First-principles data

[r2SCAN+rVV10] organosilica glass (SiCOH) with Si:CH3 = 3:2 (model composition Si27C18O45H54), reaction Si-O + HBr → Si-Br + H-O of one molecule with one Si-O bond, at a typical Si–O–Si linkage of 145°, breaking bond 1.61 Å, target Si bonded to 4 O, leaving O to 2 Si (remark: this method missed its lab check on reaction energies; the glass is a bond-switching model): free energy of reaction (each gas at 1 bar, 25 °C) = 1.16 eV, free energy of reaction (each gas at 1 bar, 400 °C) = 1.72 eV, free energy of reaction (each gas at 1 bar, 900 °C) = 2.43 eV
[r2SCAN+rVV10] amorphous Al2O3, reaction Al-O + H2S → Al-SH + H-O of one molecule with one Al-O bond, at one 1.75 Å bond picked as typical, with the attacked Al bonded to 4 O, and the leaving O to 3 Al at angles of 123° and 132° to the bond (remark: this method missed its lab check on reaction energies; a learned potential made the glass; other bonds change too; the search is unsure in glasses with a metal; the attacked bond doesn't fully break): free energy of reaction (each gas at 1 bar, 25 °C) = 3.77 eV, free energy of reaction (each gas at 1 bar, 400 °C) = 4.43 eV, free energy of reaction (each gas at 1 bar, 900 °C) = 5.26 eV
[r2SCAN+rVV10] hydrogenated amorphous silicon carbonitride (SiCN:H) with 39% H (modelled as Si36N22C28H54), reaction Si-CH3 + H2 → Si-H + CH4 of one molecule with one Si-CH3 bond, at one 1.87 Å bond picked as typical, with the attacked Si bonded to 1 H and 3 C, and the leaving C to 3 H and 1 Si at angles of 105°, 113° and 114° to the bond (remark: this method missed its lab check on reaction energies; the glass is a bond-switching model): free energy of reaction (each gas at 1 bar, with the by-product removed to the gas, 25 °C) = -0.18 eV, free energy of reaction (each gas at 1 bar, with the by-product removed to the gas, 400 °C) = -0.24 eV, free energy of reaction (each gas at 1 bar, with the by-product removed to the gas, 900 °C) = -0.26 eV
[r2SCAN+rVV10] hydrogenated amorphous silicon carbide (SiC:H) with 42% H (modelled as Si40C44H60), reaction Si-Si + H2 → Si-H + H-Si of one molecule with one Si-Si bond, at one 2.49 Å bond picked for a low product, with the attacked Si bonded to 3 C and 1 Si, and the leaving Si to 1 H, 2 C and 1 Si at angles of 96°, 107° and 119° to the bond (remark: this method missed its lab check on reaction energies; the glass is a bond-switching model): free energy of reaction (each gas at 1 bar, 25 °C) = -0.31 eV, free energy of reaction (each gas at 1 bar, 400 °C) = 0.19 eV, free energy of reaction (each gas at 1 bar, 900 °C) = 0.87 eV
[r2SCAN+rVV10] organosilicate glass (SiCOH) with 25% of its bridges as Si-CH2-Si (Si32C16O48H32 model), reaction Si-O + HCl → Si-Cl + H-O of one molecule with one Si-O bond, site selected as typical, Si–O distance 1.62 Å, first shell of 3 O and 1 C for the attacked Si and 2 Si for the leaving O, Si–O–Si = 142° (remark: this method missed its lab check on reaction energies; the glass is a bond-switching model; the attacked bond doesn't fully break): free energy of reaction (each gas at 1 bar, 25 °C) = 2.05 eV, free energy of reaction (each gas at 1 bar, 400 °C) = 2.65 eV, free energy of reaction (each gas at 1 bar, 900 °C) = 3.43 eV
[r2SCAN+rVV10] amorphous SiO2 containing one OH for every six silicon atoms (simulated as Si36O75H6), reaction Si-O + H2O → Si-OH + H-O of one molecule with one Si-O bond, a single 1.62 Å bond, picked for its low product energy, between the attacked Si (bound to 4 O) and the leaving O (bound to 2 Si, bond angle 152°) (remark: this method missed its lab check on reaction energies; the glass is a bond-switching model): free energy of reaction (each gas at 1 bar, 25 °C) = -0.29 eV, free energy of reaction (each gas at 1 bar, 400 °C) = 0.35 eV, free energy of reaction (each gas at 1 bar, 900 °C) = 1.17 eV
[r2SCAN+rVV10] Hf2Si2O5N2 glass, reaction Hf-O + H2O → Hf-OH + H-O of one molecule with one Hf-O bond, a single 1.96 Å bond, picked for its low product energy, between the attacked Hf (bound to 6 O) and the leaving O (bound to 2 Hf, bond angle 147°) (remark: this method missed its lab check on reaction energies; a learned potential made the glass; other bonds change too; the search is unsure in glasses with a metal; the attacked bond doesn't fully break): free energy of reaction (each gas at 1 bar, 25 °C) = -1.91 eV, free energy of reaction (each gas at 1 bar, 400 °C) = -1.27 eV, free energy of reaction (each gas at 1 bar, 900 °C) = -0.46 eV
[r2SCAN+rVV10] Sc2O3 glass, reaction Sc-O + H2O → Sc-OH + H-O of one molecule with one Sc-O bond, one typical site with d(Sc–O) = 2.31 Å, CN(attacked Sc) = 7 O, CN(leaving O) = 4 Sc, ∠Sc–O–Sc = 90°, 100° and 132° to this bond (remark: this method missed its lab check on reaction energies; a learned potential made the glass; other bonds change too; the search is unsure in glasses with a metal): free energy of reaction (each gas at 1 bar, 25 °C) = 1.79 eV, free energy of reaction (each gas at 1 bar, 400 °C) = 2.47 eV, free energy of reaction (each gas at 1 bar, 900 °C) = 3.34 eV
[r2SCAN+rVV10] Si2N2O glass, reaction Si-O + HCl → Si-Cl + H-O of one molecule with one Si-O bond, scission of one 1.63 Å bond chosen for its low-lying transition state, with 3 O and 1 N around the attacked silicon and 2 Si subtending 122° at the leaving oxygen (remark: this method missed its lab check on reaction energies; a learned potential made the glass; the attacked bond doesn't fully break): free energy of reaction (each gas at 1 bar, 25 °C) = 0.60 eV, free energy of reaction (each gas at 1 bar, 400 °C) = 1.19 eV, free energy of reaction (each gas at 1 bar, 900 °C) = 1.96 eV
[r2SCAN+rVV10] a-SiOₓ (x = 1.75, Si40O70 model), reaction Si-Si + HF → Si-F + H-Si of one molecule with one Si-Si bond, at one 2.37 Å bond selected for low transition-state energy, attacked Si coordinated by 3 O and 1 Si, leaving Si by 3 O and 1 Si, its other bonds at 107°, 110° and 112° to the breaking bond (remark: this method missed its lab check on reaction energies; the glass is a bond-switching model): free energy of reaction (each gas at 1 bar, 25 °C) = -1.12 eV, free energy of reaction (each gas at 1 bar, 400 °C) = -0.52 eV, free energy of reaction (each gas at 1 bar, 900 °C) = 0.26 eV
[r2SCAN+rVV10] borosilicate glass with four B to 15 Si (modelled as Si30B8O72), reaction B-O + NH3 → B-NH2 + H-O of one molecule with one B-O bond, at one 1.36 Å bond picked as typical, with the attacked B bonded to 3 O, and the leaving O to 1 B and 1 Si at an angle of 125° to the bond (remark: this method missed its lab check on reaction energies; the glass is a bond-switching model): free energy of reaction (each gas at 1 bar, 25 °C) = 0.61 eV, free energy of reaction (each gas at 1 bar, 400 °C) = 1.15 eV, free energy of reaction (each gas at 1 bar, 900 °C) = 1.80 eV
[r2SCAN+rVV10] Zr2Al2O7 glass, reaction Al-O + NH3 → Al-NH2 + H-O of one molecule with one Al-O bond, one typical bond, r(Al–O) = 1.85 Å, CN(attacked Al) = 6 O, CN(leaving O) = 2 Al + 1 Zr, θ at O = 111°, 114° relative to the bond (remark: this method missed its lab check on reaction energies; a learned potential made the glass; other bonds change too; the search is unsure in glasses with a metal; the attacked bond doesn't fully break): free energy of reaction (each gas at 1 bar, 25 °C) = 2.05 eV, free energy of reaction (each gas at 1 bar, 400 °C) = 2.74 eV, free energy of reaction (each gas at 1 bar, 900 °C) = 3.63 eV
[r2SCAN+rVV10] amorphous La2Si2O7, reaction La-O + HF → La-F + H-O of one molecule with one La-O bond, at one 2.45 Å bond picked as typical, with the attacked La bonded to 7 O, and the leaving O to 1 Si and 2 La at angles of 97° and 145° to the bond (remark: this method missed its lab check on reaction energies; a learned potential made the glass; other bonds change too; the search is unsure in glasses with a metal; the molecule falls apart with no barrier): free energy of reaction (each gas at 1 bar, 25 °C) = -0.31 eV, free energy of reaction (each gas at 1 bar, 400 °C) = 0.27 eV, free energy of reaction (each gas at 1 bar, 900 °C) = 1.03 eV
[r2SCAN+rVV10] hydrogenated amorphous silicon nitride (a-SiN:H, 20 at.% H, Si44N62H26 supercell), reaction Si-H + HF → Si-F + H2 of one molecule with one Si-H bond, one site selected as typical, initial bond length 1.49 Å, attacked Si linked to 1 H and 3 N, leaving-group H to 1 Si (remark: this method missed its lab check on reaction energies; the glass is a bond-switching model): free energy of reaction (each gas at 1 bar, with the by-product removed to the gas, 25 °C) = -1.62 eV, free energy of reaction (each gas at 1 bar, with the by-product removed to the gas, 400 °C) = -1.54 eV, free energy of reaction (each gas at 1 bar, with the by-product removed to the gas, 900 °C) = -1.46 eV
[r2SCAN+rVV10] FSG dielectric (SiOF) with [F] = 7 at.% (Si36F8O68), reaction Si-F + H2O → Si-OH + HF of one molecule with one Si-F bond, for a single site chosen for its low-energy transition state, bond length 1.59 Å, the Si under attack bound to 1 F and 3 O and the departing F to 1 Si (remark: this method missed its lab check on reaction energies; the glass is a bond-switching model): free energy of reaction (each gas at 1 bar, with the by-product removed to the gas, 25 °C) = 0.32 eV, free energy of reaction (each gas at 1 bar, with the by-product removed to the gas, 400 °C) = 0.36 eV, free energy of reaction (each gas at 1 bar, with the by-product removed to the gas, 900 °C) = 0.40 eV
[r2SCAN+rVV10] amorphous SiOCN with 11 at.% H (Si40O40N18C10H14 model), reaction Si-O + HF → Si-F + H-O of one molecule with one Si-O bond, at one 1.64 Å bond in a bridge with Si–O–Si angle 144°, chosen for an energetically low product, nearest neighbours 3 O and 1 C for the attacked Si and 2 Si for the leaving O (remark: this method missed its lab check on reaction energies; the glass is a bond-switching model): free energy of reaction (each gas at 1 bar, 25 °C) = -0.92 eV, free energy of reaction (each gas at 1 bar, 400 °C) = -0.37 eV, free energy of reaction (each gas at 1 bar, 900 °C) = 0.34 eV
[r2SCAN+rVV10] SiO2 glass, reaction Si-O + H2O → Si-OH + H-O of one molecule with one Si-O bond, at a typical Si–O–Si linkage of 128°, breaking bond 1.62 Å, target Si bonded to 4 O, leaving O to 2 Si (remark: this method missed its lab check on reaction energies; a learned potential made the glass): free energy of reaction (each gas at 1 bar, 25 °C) = 1.05 eV, free energy of reaction (each gas at 1 bar, 400 °C) = 1.64 eV, free energy of reaction (each gas at 1 bar, 900 °C) = 2.36 eV
[r2SCAN+rVV10] amorphous sp²-bonded BN, reaction B-N + HF → B-F + H-N of one molecule with one B-N bond, at one 1.42 Å bond picked as typical, with the attacked B bonded to 3 N, and the leaving N to 3 B at angles of 102° and 115° to the bond (remark: this method missed its lab check on reaction energies; the glass is a bond-switching model; the molecule splits at another bond first; the attacked bond doesn't fully break): free energy of reaction (each gas at 1 bar, 25 °C) = -0.26 eV, free energy of reaction (each gas at 1 bar, 400 °C) = 0.35 eV, free energy of reaction (each gas at 1 bar, 900 °C) = 1.14 eV
[r2SCAN+rVV10] hydrogenated amorphous silicon carbonitride (a-SiCN:H, 21 at.% H, Si46N32C26H28 cell), reaction Si-C + H2O → Si-OH + H-C of one molecule with one Si-C bond, for one 1.92 Å Si–C bond selected for low transition-state energy, attacked Si coordinated by 2 N and 2 C, leaving C by 1 H and 3 Si, at 84°, 111° and 113° to the breaking bond (remark: this method missed its lab check on reaction energies; the glass is a bond-switching model; this glass's gap and easiest reactions may be those of defects; counted from a lower form of the glass): free energy of reaction (each gas at 1 bar, 25 °C) = -1.11 eV, free energy of reaction (each gas at 1 bar, 400 °C) = -0.45 eV, free energy of reaction (each gas at 1 bar, 900 °C) = 0.42 eV
[r2SCAN+rVV10] MgSiO3 glass, reaction Si-O + NH3 → Si-NH2 + H-O of one molecule with one Si-O bond, local environment of one typical 1.62 Å bond: 4 O around the attacked Si, 1 Si and 3 Mg around the departing O, with angles of 80°, 128° and 139° to the bond at the latter (remark: this method missed its lab check on reaction energies; a learned potential made the glass; other bonds change too; the search is unsure in glasses with a metal; includes a settling of the glass itself; counted from a lower form of the glass): free energy of reaction (each gas at 1 bar, 25 °C) = 2.33 eV, free energy of reaction (each gas at 1 bar, 400 °C) = 3.00 eV, free energy of reaction (each gas at 1 bar, 900 °C) = 3.85 eV
[r2SCAN+rVV10] amorphous SiOC (9 at.% C, no H, modeled as Si42C10O64), reaction Si-O + NH3 → Si-NH2 + H-O of one molecule with one Si-O bond, one bond selected for low TS and product energies, r = 1.68 Å, CN(attacked Si) = 3 O + 1 C, CN(leaving O) = 2 Si, angle at the leaving atom 125° (remark: this method missed its lab check on reaction energies; the glass is a bond-switching model): free energy of reaction (each gas at 1 bar, 25 °C) = -0.58 eV, free energy of reaction (each gas at 1 bar, 400 °C) = 0.03 eV, free energy of reaction (each gas at 1 bar, 900 °C) = 0.79 eV
[r2SCAN+rVV10] Al2SiO5 glass, reaction Si-O + HF → Si-F + H-O of one molecule with one Si-O bond, single reaction site chosen for low E_product, 1.61 Å bond, first shell of attacked Si: 4 O, of leaving O: 1 Si and 1 Al, θ(Si–O–Al) = 155° (remark: this method missed its lab check on reaction energies; a learned potential made the glass; other bonds change too; the search is unsure in glasses with a metal; the molecule splits at another bond first): free energy of reaction (each gas at 1 bar, 25 °C) = -0.67 eV, free energy of reaction (each gas at 1 bar, 400 °C) = -0.07 eV, free energy of reaction (each gas at 1 bar, 900 °C) = 0.69 eV
[r2SCAN+rVV10] Si3N4 glass, reaction Si-N + H2S → Si-SH + H-N of one molecule with one Si-N bond, one bond chosen for a low-lying TS, d(Si–N) = 1.82 Å, ∠Si–N–Si = 90° and 134° from this bond, 4 N on the attacked Si, 3 Si on the leaving N (remark: this method missed its lab check on reaction energies; a learned potential made the glass; other bonds change too): free energy of reaction (each gas at 1 bar, 25 °C) = 2.00 eV, free energy of reaction (each gas at 1 bar, 400 °C) = 2.67 eV, free energy of reaction (each gas at 1 bar, 900 °C) = 3.52 eV
[r2SCAN+rVV10] silicon-rich hydrogenated amorphous silicon nitride (SiN:H) with 13% H (modelled as Si52N56H16), reaction Si-Si + HF → Si-F + H-Si of one molecule with one Si-Si bond, at one 2.6 Å bond picked for a low transition state, with the attacked Si bonded to 2 N and 2 Si, and the leaving Si to 1 N and 3 Si at angles of 109°, 112° and 126° to the bond (remark: this method missed its lab check on reaction energies; the glass is a bond-switching model): free energy of reaction (each gas at 1 bar, 25 °C) = -1.15 eV, free energy of reaction (each gas at 1 bar, 400 °C) = -0.55 eV, free energy of reaction (each gas at 1 bar, 900 °C) = 0.22 eV
[r2SCAN+rVV10] organosilicate glass (SiCOH) with one methyl group to three Si (modelled as Si30C10O55H30), reaction Si-O + H2 → Si-H + H-O of one molecule with one Si-O bond, at one 1.6 Å bond picked as typical, with the attacked Si bonded to 4 O, and the leaving O to 2 Si at an angle of 164° to the bond (remark: this method missed its lab check on reaction energies; the glass is a bond-switching model): free energy of reaction (each gas at 1 bar, 25 °C) = 1.85 eV, free energy of reaction (each gas at 1 bar, 400 °C) = 2.33 eV, free energy of reaction (each gas at 1 bar, 900 °C) = 2.97 eV
[r2SCAN+rVV10] amorphous GeS2, reaction Ge-S + HF → Ge-F + H-S of one molecule with one Ge-S bond, at one 2.27 Å bond picked as typical, with the attacked Ge bonded to 4 S, and the leaving S to 2 Ge at an angle of 82° to the bond (remark: this method missed its lab check on reaction energies; a learned potential made the glass): free energy of reaction (each gas at 1 bar, 25 °C) = 0.16 eV, free energy of reaction (each gas at 1 bar, 400 °C) = 0.68 eV, free energy of reaction (each gas at 1 bar, 900 °C) = 1.33 eV
[r2SCAN+rVV10] phosphosilicate glass with one P to eight Si (modelled as Si32P4O74), reaction Si-O + NH3 → Si-NH2 + H-O of one molecule with one Si-O bond, at one 1.61 Å bond picked as typical, with the attacked Si bonded to 4 O, and the leaving O to 2 Si at an angle of 156° to the bond (remark: this method missed its lab check on reaction energies; the glass is a bond-switching model; other bonds change too; the attacked bond doesn't fully break): free energy of reaction (each gas at 1 bar, 25 °C) = 1.38 eV, free energy of reaction (each gas at 1 bar, 400 °C) = 2.06 eV, free energy of reaction (each gas at 1 bar, 900 °C) = 2.92 eV
[r2SCAN+rVV10] amorphous SiOₓ with x = 1.5 (modelled as Si44O66), reaction Si-O + H2O → Si-OH + H-O of one molecule with one Si-O bond, at one 1.63 Å bond picked as typical, with the attacked Si bonded to 4 O, and the leaving O to 2 Si at an angle of 156° to the bond (remark: this method missed its lab check on reaction energies; the glass is a bond-switching model): free energy of reaction (each gas at 1 bar, 25 °C) = 0.91 eV, free energy of reaction (each gas at 1 bar, 400 °C) = 1.49 eV, free energy of reaction (each gas at 1 bar, 900 °C) = 2.20 eV
[r2SCAN+rVV10] Ta3N5 glass, reaction Ta-N + HF → Ta-F + H-N of one molecule with one Ta-N bond, one typical site with d(Ta–N) = 2.16 Å, CN(attacked Ta) = 7 N, CN(leaving N) = 4 Ta, ∠Ta–N–Ta = 101°, 102° and 138° to this bond (remark: this method missed its lab check on reaction energies; a learned potential made the glass; other bonds change too; the search is unsure in glasses with a metal; the molecule falls apart with no barrier; the search may have missed a lower form): free energy of reaction (each gas at 1 bar, 25 °C) = 0.98 eV, free energy of reaction (each gas at 1 bar, 400 °C) = 1.57 eV, free energy of reaction (each gas at 1 bar, 900 °C) = 2.33 eV
[r2SCAN+rVV10] borophosphosilicate glass with three B and two P to 14 Si (modelled as Si28B6P4O75), reaction Si-O + NH3 → Si-NH2 + H-O of one molecule with one Si-O bond, at one 1.64 Å bond picked as typical, with the attacked Si bonded to 4 O, and the leaving O to 2 Si at an angle of 128° to the bond (remark: this method missed its lab check on reaction energies; the glass is a bond-switching model): free energy of reaction (each gas at 1 bar, 25 °C) = 1.23 eV, free energy of reaction (each gas at 1 bar, 400 °C) = 1.81 eV, free energy of reaction (each gas at 1 bar, 900 °C) = 2.52 eV
[r2SCAN+rVV10] amorphous HfO2, reaction Hf-O + H2 → Hf-H + H-O of one molecule with one Hf-O bond, at one 2.2 Å bond picked as typical, with the attacked Hf bonded to 8 O, and the leaving O to 3 Hf at angles of 103° and 144° to the bond (remark: this method missed its lab check on reaction energies; a learned potential made the glass; other bonds change too; the search is unsure in glasses with a metal; the attacked bond doesn't fully break): free energy of reaction (each gas at 1 bar, 25 °C) = 2.62 eV, free energy of reaction (each gas at 1 bar, 400 °C) = 3.12 eV, free energy of reaction (each gas at 1 bar, 900 °C) = 3.80 eV
[r2SCAN+rVV10] organosilica glass (SiCOH) with equimolar CH3 and Si (model composition Si22C22O33H66), reaction Si-O + HCl → Si-Cl + H-O of one molecule with one Si-O bond, at one 1.64 Å bond picked for a low transition state, with the attacked Si bonded to O at 1.61, O at 1.64, O at 1.64 and C at 1.84 Å, and the leaving O to 2 Si at an angle of 127° to the bond (remark: this method missed its lab check on reaction energies; the glass is a bond-switching model): free energy of reaction (each gas at 1 bar, 25 °C) = 0.66 eV, free energy of reaction (each gas at 1 bar, 400 °C) = 1.20 eV, free energy of reaction (each gas at 1 bar, 900 °C) = 1.88 eV